α-cristobalite SiO2(101) surface with 4.9 single silanol groups per nm², band of the Si-O stretch of O bonded to Hf and Si (mixed with the Hf-O stretch of O bonded to Hf and Si; one mode per cell) at the reacting site before the step O-HfCl2(OH)* + H2O → O-HfCl(OH)2* + HCl (earlier: HfCl4 binds at O-H and loses Cl as HCl, then H2O replaces the grafted group's Cl with OH, releasing HCl), in-plane cell area of 1.6 nm² by rev-vdW-DF2 => bond length averaged over the stretching bonds 1.634 Å